First-principles data

C6H16Cl2CuN8O2S2 (space group P2_1/c)
functional: HSE
calculated energy gap: 2.66 eV

ZnWN2 (space group P63/mmc)
functional: GW (G0W0 from r²SCAN)
calculated energy gap: 0.83 eV

Fr2(HF2)F2 (space group P4/mmm)
functional: r²SCAN
calculated energy gap: 2.45 eV

K3Ce3InS8 (space group R-3m)
functional: r²SCAN+rVV10
calculated energy gap: 0.00 eV